## Cu (copper) [#225], cleavage along a (111) plane doped with Mn at Cu sites, 18.09 Mn atoms/nm² (1 per primitive in-plane cell), charge-neutral supercell, cleaved between atomic layers 2.06 Å apart
RPBE on rescaled r2SCAN geometries results
remark: the same calculation in r2SCAN missed its lab check
change in the relaxed work of separation per Mn atom (its segregation energy from the crystal to the new surface, negative if it embrittles): 0.22 eV
relative change in the relaxed work of separation (from the pure crystal's): 26.9 %